Calculations on Cd2TeI2 (P3m1, trigonal) with HSE06 yield a calculated E_gap of 1.30 eV.